Calculated properties

Crystal & System & Theory & Remark & Result \\
\hline
SiO2-covered Si(001) strained by 1.5% in biaxial compression & O atom (bonded to 2 Si at 1.60 to 1.71 Å with an angle of 140°; 3.0 Å from the defect's centre; 1.8 Å into the amorphous SiO2 from the interface) at interstitial O (charge -1; spin moment 1 μB; 4.1 Å into the amorphous SiO2 from the interface) in a stack & PBEsol ΔSCF on HSE06 geometries & atoms' shifts narrowly missed their lab check; one small model of the interface; the mean of any spin-split line; includes a wider rearrangement of the stack; atoms move off their sites; a lower structure may be missing; not converged with the cell's size & core-level O 1s binding-energy shift (relative to the mean line inside the amorphous SiO2 without the defect) -1.94 eV \\
SiO2 on 4H-SiC(0001) and (000-1) & O atom (bonded to 2 Si at 1.62 to 1.65 Å with an angle of 122°; 2.3 Å from the defect's centre; 3.0 Å into the amorphous SiO2 from the interface at the Si face (0001) of 4H-SiC) at a Si dangling bond (backed by three O) with added Cl (charge 0; 5.0 Å into the amorphous SiO2 from the interface at the Si face (0001) of 4H-SiC) in a stack & PBEsol ΔSCF on HSE06 geometries & atoms' shifts narrowly missed their lab check; one small model of the interface & core-level O 1s binding-energy shift (relative to the mean line inside the amorphous SiO2 without the defect) -0.03 eV; initial-state part of the O 1s shift (relative to the mean line inside the amorphous SiO2 without the defect) 0.25 eV; final-state (screening) part of the O 1s shift (relative to the mean line inside the amorphous SiO2 without the defect) -0.28 eV \\
amorphous Ga-Zn-O with Ga:Zn = 1:5 & O atom (neighbours Zn at 1.95 Å (which has 4 O), Zn at 1.97 Å (4 O), Zn at 2.00 Å (4 O), Zn at 2.14 Å (4 O)), melt-quench model no. 5, without defects & HSE06 ΔSCF on r2SCAN geometries & not checked against measurements; a learned potential made the glass & core-level O 1s binding-energy shift (relative to its element's mean in the defect-free film) -0.20 eV \\
monoclinic ZrO2 & magnesium–vacancy defect pair (MgZr–VO), charge -2, on the O site with 4 Zr at 2.15 to 2.27 Å, atom: O with 2 Zr at 2.00 to 2.09 Å and 1 Mg at 2.02 Å, 2.0 Å from the defect & HSE06 ΔSCF on r2SCAN geometries & such values missed their lab check & core-level O 1s binding-energy shift (relative to the same site in the perfect crystal) -0.81 eV; core-level O 1s binding-energy shift (relative to the mean over O's sites in the perfect crystal) -1.06 eV \\
Si(111) slab with every first-layer Si singly terminated by H & O atom (in C2H2F3O2; bonded to C, and to Si of the surface) of reacted CF3COOH (turned into C2H2F3O2 (with H from the slab, on Si)), adsorption density 0.87 nm⁻² & PBEsol ΔSCF on r2SCAN+rVV10 geometries & not checked against measurements; other products may be lower & core-level O 1s binding-energy shift (relative to O bonded to C in gaseous CF3COOH) -2.60 eV \\
bare Mo(110) & O atom (bonded to H and P; one of 2 alike) of intact adsorbed BuPO3H2, coverage 0.65 per nm² & r2SCAN ΔSCF on r2SCAN+rVV10 geometries & not checked against measurements & core-level O 1s binding-energy shift (relative to O bonded to H and P in gaseous BuPO3H2, after adding the adsorbate-free surface's work function) -1.58 eV; initial-state part of the O 1s shift (relative to O bonded to H and P in gaseous BuPO3H2, after adding the adsorbate-free surface's work function) 1.29 eV; final-state (screening) part of the O 1s shift (relative to O bonded to H and P in gaseous BuPO3H2, after adding the adsorbate-free surface's work function) -2.87 eV \\
a-Al2O3 on a-InGa3Zn2O8 & O atom (bonded to 2 Al at 1.76 to 1.78 Å and 1 Ga at 1.85 Å; 2.0 Å from the defect's centre; 0.5 Å into the amorphous Al2O3 from the interface) at an O vacancy (charge +2; 1.9 Å into the amorphous Al2O3 from the interface) in a stack & PBEsol ΔSCF on HSE06 geometries & atoms' shifts narrowly missed their lab check; one small model of the interface & core-level O 1s binding-energy shift (relative to the mean line inside the amorphous Al2O3 without the defect) 0.62 eV; initial-state part of the O 1s shift (relative to the mean line inside the amorphous Al2O3 without the defect) 0.85 eV; final-state (screening) part of the O 1s shift (relative to the mean line inside the amorphous Al2O3 without the defect) -0.23 eV \\
amorphous Ga-Zn-O with Ga:Zn = 1:1 & O atom (neighbours Zn at 1.91 Å (which has 4 O), Zn at 1.95 Å (3 O), Zn at 2.04 Å (4 O), Zn at 2.07 Å (4 O); 2.75 Å from the defect) at an O vacancy with one H 2.2 Å away (charge -1; as H on metal; the missing O was bonded to 2 Ga and 2 Zn; the metals nearest to the vacant site are Ga at 1.4 Å, Ga at 1.6 Å, Zn at 2.1 Å, Zn at 2.6 Å and Zn at 2.7 Å) & HSE06 ΔSCF on r2SCAN geometries & not checked against measurements; a learned potential made the glass; metals trap two of the electrons; without the cell's charged background, about 0.2 eV higher per unit of positive charge & core-level O 1s binding-energy shift (relative to its element's mean in the defect-free film) -0.77 eV \\
amorphous Al2O3 on amorphous InGaZn4O7 & O atom (bonded to 1 Al at 1.79 Å, 2 Zn at 1.93 to 1.97 Å and 1 Mg at 2.17 Å; bonded to the added Mg; 0.5 Å into the amorphous InGaZn4O7 from the interface) at Mg on Zn's site with added H (charge +1; 2.2 Å into the amorphous InGaZn4O7 from the interface) in a stack & HSE06 ΔSCF & atoms' shifts narrowly missed their lab check; one small model of the interface & core-level O 1s binding-energy shift (relative to the same atom without the defect) 0.47 eV \\
hydroxylated monoclinic HfO2(-111) surface (2.3 terminal OH/nm², 2.3 bridging OH/nm²) & O atom (in AlClHO; bonded to H and Al, and to Hf of the surface) of the adsorbed product of the step O-AlMeCl* + H2O → O-AlCl(OH)* + CH4 (earlier: AlMe2Cl monomer binds at O-H and loses Me as CH4), adsorption density 0.76 nm⁻² & r2SCAN ΔSCF on r2SCAN+rVV10 geometries & not checked against measurements; the product may have lower forms & core-level O 1s binding-energy shift (relative to O bonded to 2 H in gaseous H2O) -2.29 eV; initial-state part of the O 1s shift (relative to O bonded to 2 H in gaseous H2O) 0.48 eV; final-state (screening) part of the O 1s shift (relative to O bonded to 2 H in gaseous H2O) -2.77 eV \\
amorphous Al2O3 between Mo(110) electrodes with 6.2 more O per nm² & O atom (bonded to 4 Al at 1.79 to 2.27 Å; 3.5 Å from the defect's centre; 3.5 Å into the amorphous Al2O3 from the electrode's outer plane) at N on O's site (1.0 Å outside the electrode's outer plane) in a stack & PBEsol ΔSCF on r2SCAN geometries & atoms' shifts narrowly missed their lab check; one small model of the interface; the stack has a lower, rebuilt form; includes a wider rearrangement of the stack; atoms move off their sites & core-level O 1s binding-energy shift (relative to the same atom without the defect) -0.23 eV; initial-state part of the O 1s shift (relative to the same atom without the defect) -0.29 eV; final-state (screening) part of the O 1s shift (relative to the same atom without the defect) 0.06 eV \\
amorphous In-Ga-O with In:Ga = 1:2 & O atom (neighbours Ga at 1.82 Å (which has 5 O), Ga at 1.85 Å (4 O), In at 2.09 Å (6 O); 3.66 Å from the defect) at interstitial H (charge -1; as H on metal; nearest metals Ga at 1.5 Å, Ga at 1.9 Å, Ga at 2.8 Å, In at 3.0 Å and Ga at 3.1 Å) & HSE06 ΔSCF on r2SCAN geometries & not checked against measurements; a learned potential made the glass; usually not the lowest form at this charge; without the cell's charged background, about 0.2 eV higher per unit of positive charge & core-level O 1s binding-energy shift (relative to its element's mean in the defect-free film) -0.24 eV \\
bare, unpassivated (10-10) GaN & O atom (bonded to C, and to Ga of the surface) of intact adsorbed hexafluoroacetylacetone (enol), adsorption density 1.01 nm⁻² & HSE06 ΔSCF on r2SCAN+rVV10 geometries & not checked against measurements; at best metastable, as a reacted form is lower & core-level O 1s binding-energy shift (relative to O bonded to C in gaseous Hhfac) -1.79 eV \\
bare Pt(111) & O atom (bonded to Mo, and to Pt of the surface) of intact adsorbed MoO2Cl2, coverage 0.94 per nm² & RPBE ΔSCF on r2SCAN+rVV10 geometries & not checked against measurements; partly dissociated, with a bond stretched by over 18% & core-level O 1s binding-energy shift (relative to O bonded to Mo in gaseous MoO2Cl2, after adding the adsorbate-free surface's work function) -2.89 eV \\
amorphous Ga-Zn-O with Ga:Zn = 2:1 & O atom (neighbours Ga at 1.91 Å (which has 3 O), Zn at 1.94 Å (4 O), Zn at 2.11 Å (4 O), Zn at 2.13 Å (4 O); 2.37 Å from the defect) at an O vacancy (charge 0; the missing O was bonded to 2 Ga and 1 Zn; nearest metals Ga at 1.4 Å, Ga at 1.5 Å, Zn at 2.1 Å, Zn at 3.1 Å and Ga at 3.1 Å) & HSE06 ΔSCF on r2SCAN geometries & not checked against measurements; a learned potential made the glass & core-level O 1s binding-energy shift (relative to its element's mean in the defect-free film) -0.11 eV \\
monoclinic HfO2(001) on amorphous SiO2 & O atom (bonded to 2 Si at 1.62 to 1.65 Å with an angle of 109°; 5.3 Å from the defect's centre; 2.0 Å into the amorphous SiO2 from the interface) at an O vacancy (charge 0; 6.2 Å into the amorphous SiO2 from the interface) in a stack & PBEsol ΔSCF on HSE06 geometries & atoms' shifts narrowly missed their lab check; one small model of the interface; includes this model's interface dipole & core-level O 1s binding-energy shift (relative to the mean line inside the monoclinic HfO2 without the defect) 1.50 eV; initial-state part of the O 1s shift (relative to the mean line inside the monoclinic HfO2 without the defect) 0.19 eV; final-state (screening) part of the O 1s shift (relative to the mean line inside the monoclinic HfO2 without the defect) 1.31 eV \\